Simulation summary

[GW (G₀W₀@r²SCAN)] Cs2HfF4Cl2 [C2/m], neutral F vacancy, 36-atom cell: computed width of the largest electronic gap close to EF = 5.027 eV, computed E_LUMO − E_HOMO = 3.008 eV
[DFT-HSE06] CsRbHgTe [F-43m, #216], As_Te center, 1 out of 8 (remark: doubtful): computed width of the largest electronic gap close to EF = 1.027 eV, computed E_LUMO − E_HOMO = 1.027 eV
[AM05] YScO3 (yttrium scandate) [Pnma, #62], Hf_Y center, 1 out of 8: computed width of the largest electronic gap close to EF = 3.996 eV, computed E_LUMO − E_HOMO = 0.174 eV [measured: YScO3 (phase not stated): band gap 5.8 eV (film, co-sputtered on Ge)]
[DFT (LDA)] InGa4Al2P7 [R3m, #160], In_P^{0} center (site 3 of 7), cell size N_atoms = 42: computed width of the largest electronic gap close to EF = 0.408 eV, computed E_LUMO − E_HOMO = 0.000 eV